Simulation summary

When substitutional nickel on the hafnium site in zircon-type HfSiO4 (net spin 3 μB at charge -1 and 2 μB at charge -2) is calculated with DD-r2SCAN (remark: such values missed their lab check), the reorganization energy in charge state -1, from the optimized geometry of charge state -2 is 0.90 eV, the Huang–Rhys S of the final charge state -1 after a vertical transition at the geometry of charge state -2 is 16, the effective harmonic phonon energy of the q = -1 potential energy curve in the -1/-2 configuration coordinate diagram is 47 meV, the reorganization energy in charge state -2, from the optimized geometry of charge state -1 is 0.93 eV, the Huang–Rhys S of the final charge state -2 after a vertical transition at the geometry of charge state -1 is 16 and the effective harmonic phonon energy of the q = -2 potential energy curve in the -1/-2 configuration coordinate diagram is 47 meV.

We ran r2SCAN molecular dynamics on the recoil ejection of F from the surface of surface of amorphous HfO2, initially bare, where 0.8 O per nm² are each replaced by 2 F (kick along the outward normal to the F atom, which has 2 F-Hf bonds to the surface and lies 0.57 Å below the highest atom, 1.19 nm² cell at 0 K, one trajectory after a recoil of 9.467 eV) (remark: the fragment may still share charge with the slab where its flight was stopped; a learned potential made the glass) and found that its sphere-integrated magnetic moment on the F after 50.77 fs is 0.28 μB and its sphere-integrated magnetic moment on the F after 60.87 fs is 0.30 μB.

We ran rev-vdW-DF2 on the band of the C-O stretch of CO bonded to Ni and Rh (2 modes per cell) at the reacting site after the step Ni(CO)4 → Ni(CO)3* + CO* on bare rhodium (111) substrate (1.0 nm² cell) (remark: such values missed their lab check in r2SCAN+rVV10; the product may have lower forms) and found that its intensity-weighted band center in the harmonic approximation is 1859 cm^-1.

When an O atom (bonded to 1 Ga and 2 Zn at 1.83 to 2.00 Å) in amorphous GaZnO_x (Ga/Zn = 1/5) (defect-free, quenched sample 7) is calculated with r2SCAN (remark: such values missed their lab check; a learned potential made the glass), the C_Q(¹⁷O) is -1.85 MHz and the electric field gradient asymmetry parameter is 0.87.

We ran PBEsol on r2SCAN+rVV10 geometries on a shorted MIM capacitor with a wurtzite Al0.67Sc0.33N(0001) dielectric and Pt(111) electrodes (8 cation planes thick, ordered alloy with zigzag chains of the rarer cation, fcc Pt strained to fit the film, abrupt single-domain model, with Sc in place of all the outermost cations at its top interface, polarized toward the top interface) (remark: not checked against measurements; a band edge may be pinned at the Fermi level) and found that its change in conduction band offset at the top electrode relative to the stoichiometric interface is 0.77 eV.

We ran r2SCAN on r2SCAN+rVV10 geometries on the reaction Si-C + HBr → Si-Br + H-C of one molecule with one Si-C bond in amorphous Si40C44H60 (SiC:H, [H] = 42 at.%) (at one 1.92 Å bond picked as typical, with the attacked Si bonded to 4 C, and the leaving C to 2 H and 2 Si at angles of 103°, 109° and 120° to the bond) (remark: the same calculation in r2SCAN+rVV10 missed its lab check on reaction energies; the glass is a bond-switching model) and found that its ΔE_rxn (vs. free molecule + empty glass, negative = favourable) is 2.62 eV.

When a Ga atom (bonded to 4 O; 3.63 Å from the defect) (the higher in shift of 2 such) at an O vacancy holding one H (charge -1; as H on metal; the missing O was bonded to 3 Ga; nearest metals Ga at 1.6 Å, Ga at 1.8 Å, Ga at 2.5 Å, Ga at 3.4 Å and Ga at 3.6 Å) in amorphous In-Ga oxide (In:Ga = 1:5) is calculated with r2SCAN (remark: not checked against measurements; a learned potential made the glass; metals trap two of the electrons, and in HSE06 such forms are almost never as stable as charge +1; without the cell's charged background, about 0.2 eV higher per unit of positive charge; with the core hole its sign may differ), the Ga 1s XPS binding energy shift (initial-state approximation) referenced to the mean of all Ga sites in the defect-free film is 0.20 eV and the Ga 1s BE shift (initial state only, same atom, defective minus pristine) is -0.05 eV.

When a Zn atom (bonded to 4 O; 3.94 Å from the defect) at an O vacancy with one H 2.4 Å away (charge -1; as H on metal; the missing O was bonded to 2 In and 2 Zn; the metals nearest to the vacant site are In at 1.8 Å, Zn at 2.2 Å, In at 2.4 Å, Zn at 2.4 Å and Zn at 3.5 Å) in amorphous InZnO_x (In/Zn = 1/2) is calculated with r2SCAN (remark: such values missed their lab check; a learned potential made the glass; it may ionize in a larger cell; metals trap two of the electrons, and in HSE06 such forms are almost never as stable as charge +1), the electric quadrupole interaction constant C_Q(⁶⁷Zn) is -11.4 MHz and the electric field gradient asymmetry parameter is 0.53.

When Mo on Cd's site in zinc-blende CdTe in F-43m is calculated with HSE06, the ZPL (h⁺ capture at q = 0) is 0.91 eV, the E_rel (h⁺ capture at q = 0) is 0.27 eV, the average phonon energy for hole capture in charge state 0 is 15 meV, the lower bound on the HR factor for hole capture at charge 0 is 18.2, the classical activation energy for non-radiative capture of a hole by the defect with charge 0 is 0.39 eV and the emission peak energy for radiative hole capture in charge state 0 is 0.64 eV.

When an O atom (of a hydroxyl; neighbours Zn at 1.97 Å (which has 4 O), Zn at 2.07 Å (4 O), In at 2.27 Å (5 O); H at 0.969 Å; 0.97 Å from the defect) at interstitial H (charge +1; as a hydroxyl; nearest metals Zn at 2.4 Å, Zn at 2.5 Å, Zn at 2.7 Å, In at 2.8 Å and Zn at 3.0 Å) in amorphous InZnO_x (In/Zn = 1/3) is calculated with HSE06 on r2SCAN geometries (remark: such values missed their lab check; a learned potential made the glass), the C_Q(¹⁷O) is -6.65 MHz and the electric field gradient asymmetry parameter is 0.20.

We ran LAK on r2SCAN geometries on an O atom (bonded to 2 In and 2 Zn; 2.83 Å from the defect) at two interstitial H from a split H2 (charge 0; as one H on metal and a hydroxyl; the metals nearest to either H are Zn at 1.6 Å, Zn at 1.9 Å, Ga at 2.3 Å, Zn at 2.5 Å and In at 2.7 Å) in a-InGaZnO (In:Ga:Zn = 3:1:2) (remark: such values missed their lab check; a learned potential made the glass; includes a lasting rearrangement of the glass; the sign means little, as η is near 1) and found that its C_Q(¹⁷O) is -1.10 MHz.

When the reaction AlCl3* → AlCl2* + Cl* on Al/Sc-terminated Al3Sc(111) precovered with 7.7 Br per nm² (1.16 nm² cell) is calculated with r2SCAN+rVV10//rev-vdW-DF2 (remark: the same calculation in rev-vdW-DF2 missed its lab check on clean surfaces' barriers; the saddle has no imaginary mode on a rigid slab; it binds differently on the clean surface), the ΔEa,app (covered − clean), with gas-phase reference states is 2.18 eV.

We ran HSE06 on r2SCAN geometries on an O atom (bonded to 2 Ga and 1 Zn; 3.09 Å from the defect) at interstitial H (charge -1; as a hydroxyl; nearest metals Ga at 2.5 Å, Zn at 2.5 Å, Zn at 2.5 Å, Ga at 3.0 Å and Ga at 3.0 Å) in amorphous GaZnO_x (Ga/Zn = 2/1) (remark: such values missed their lab check; a learned potential made the glass; metals trap two of the electrons; includes a lasting rearrangement of the glass) and found that its C_Q(¹⁷O) is 5.26 MHz.

When interstitial F at the perfect screw dislocation in SiC in F-43m (Burgers vector 1/2⟨110⟩, line along ⟨110⟩, core structure: glide set, reconstructed with a double period, one defect per 12.3 Å of line) is calculated with r2SCAN (remark: this method missed its lab check in Si), the defect–dislocation binding energy at EF = EV + 0.28 eV, positive for attraction is 6.20 eV and the defect–dislocation binding energy at EF = EV + 1.72 eV, positive for attraction is 4.19 eV.

When dissolved Hf in TiC in Fm-3m (rich limits set by the pure elements or spontaneous vacancies, ignoring other compounds) is calculated with RPBE on r2SCAN geometries (remark: the same calculation in r2SCAN missed its lab check; this route is in doubt), the activation energy for Ti-vacancy-mediated diffusion at equilibrium under Ti-rich conditions, referenced to the most stable site is 9.76 eV and the equilibrium activation energy for diffusion by the Ti vacancy mechanism, relative to its most stable site (C-rich limit) is 9.26 eV.

We ran r2SCAN on a Zn atom (with a share of the trapped electrons; neighbours O at 1.85 and 2.33 Å; nearest metal Ga at 2.40 Å; 2.17 Å from the defect) at an O vacancy holding one H (charge -1; as H on metal; the missing O was bonded to 2 Ga and 1 Zn; nearest metals Ga at 1.7 Å, Ga at 2.0 Å, Zn at 2.2 Å, Ga at 3.6 Å and Ga at 3.6 Å) in amorphous GaZnO_x (Ga/Zn = 1/1) (remark: not checked against measurements; a learned potential made the glass; metals trap two of the electrons; without the cell's charged background, about 0.2 eV higher per unit of positive charge; with the core hole its sign may differ) and found that its Zn 1s XPS binding energy shift (initial-state approximation) referenced to the mean of all Zn sites in the defect-free film is 1.04 eV and its Zn 1s BE shift (initial state only, same atom, defective minus pristine) is 0.27 eV.

We ran HSE06 on Ga on Si's site next to Ge on Si's site in α-quartz SiO2 in P3221 (charge 0, spin 1/2, about C1 symmetry, nucleus: O with 1 Ge at 1.81 Å and 1 Ga at 2.01 Å, with the most spin) (remark: HSE06, which gave the structure, may spread the hole too far) and found that its isotropic hyperfine interaction with the oxygen-17 nucleus is -48.0 MHz, its anisotropic ¹⁷O hyperfine coupling constant b (A∥ = a + 2b) is -132 MHz, its ¹⁷O nuclear quadrupole coupling e²Qq/h is -13.5 MHz, its asymmetry parameter η is 0.73, its spin density integrated over the atom's Voronoi cell is 0.896 electrons and its s-orbital spin population in the atom's PAW sphere is 0.013 electrons.

When the etch step *YF2 + *O + HF(g) + H2O(g) → *YF2-F + *O-H + H2O(g) (HF splitting its H-F bond over YF2 and O, with H2O as the proton's relay) on fluorinated bixbyite Y2O3(111) (F: 9.3 nm⁻²) (at a site with one Y that starts bonded to O at 2.20, O at 2.22, O at 2.28, O at 2.33, F at 2.29 and F at 2.38 Å, 1.94 nm² cell) is calculated with r2SCAN+rVV10 (remark: the surface has many forms, and lower ones may exist), the shift in the out-of-plane dipole per cell relative to the pre-step surface (positive toward vacuum, after reaction and loss of any volatile product) is -0.35 e Å.

When an interstitial Ni atom in organosilicate glass (SiCOH) with 25% CH2 bridges (charge +1, Fermi level at mid-gap, mean over cells' lowest sites) is calculated with r2SCAN (remark: not checked against measurements; the glass is a bond-switching model), the solution energy relative to bulk Ni is 2.94 eV and the solution energy relative to a free nickel atom is -1.65 eV.

When the OC(O)CCO* fragmentation step giving CC(O)O* + CO* on an Ir(100) slab is calculated with rev-vdW-DF2, the TS bond distance of the cleaving C–C bond is 1.85 angstrom, the ν‡ (magnitude of the imaginary frequency, fixed slab) is 508 cm^-1, the net Bader charge of the adsorbate at the transition state is -0.97 e and the ΔZPE‡ (forward) is -0.08 eV.

We ran RPBE on a vacancy–nitrogen defect pair (V_{Zr}–N_{i}) in Zr2Si in I4/mcm (remark: not checked against measurements) and found that its formation energy relative to the most stable N site in the extreme Zr-rich limit, where a native defect has zero formation energy is 4.47 eV, its formation energy relative to the most stable N site in the extreme Si-rich limit, where a native defect has zero formation energy is 2.45 eV and its defect formation energy relative to the lowest-energy N site, with chemical potentials halfway between their extremes is 3.37 eV.

When cleavage through a sheet of Ir on Co sites in the (0001) plane of Co in P6_3/mmc (4.78 Ir per nm² or 1 per 4 primitive cells of the plane, neutral cell, cut between atomic planes 1.98 Å apart, with Ir on the relaxed surface after cleaving) is calculated with PBEsol, the work function φ (of the face with Ir) is 5.34 eV.

We ran PBEsol on r2SCAN+rVV10 geometries on an MFM capacitor at V = 0 (film: Pca21 HfO2 (001), both electrodes: TiC (111) with Ti termination) (8 cation planes thick, rock-salt TiC strained to fit the film, abrupt single-domain model, polarization counted from cubic fluorite) (remark: the same calculation in HSE06 missed its lab check; the film became distorted at an interface) and found that its Φn (P pointing away from the interface) is 0.90 eV, its φBn at the interface where P points from the film into the electrode is 0.47 eV, its Schottky barrier for holes ΦBp (P away from the contact) is 3.44 eV and its depth of the valence-band maximum below the electrode Fermi level (P toward the interface) is 3.87 eV.

When substitutional antimony on the silicon site in TiSi2 in Fddd is calculated with RPBE on r2SCAN geometries (remark: not checked against measurements), the dissolution energy of Sb with elemental bulk Sb and Si as reference states is 1.14 eV.